{"formula": "InGaZnO₄ (amorphous, quench rate = 270 K/ps)", "case": "In atom (bonded to 6 O; 3.33 Å from the defect) at an O vacancy holding one H (charge +1; as H on metal; the missing O was bonded to 1 In and 3 Zn; nearest metals Zn at 1.9 Å, Zn at 2.3 Å, In at 2.6 Å, Zn at 2.9 Å and Ga at 3.2 Å)", "xc": "DFT-r2SCAN", "remark": "not checked against measurements; a learned potential made the glass; includes a lasting rearrangement of the glass; without the cell's charged background, about 0.2 eV higher per unit of positive charge; with the core hole its sign may differ", "In 1s XPS binding energy shift (initial-state approximation) referenced to the mean of all In sites in the defect-free film [eV]": -0.23, "initial-state In 1s core-level binding energy shift relative to the same atom in the defect-free structure [eV]": -0.37}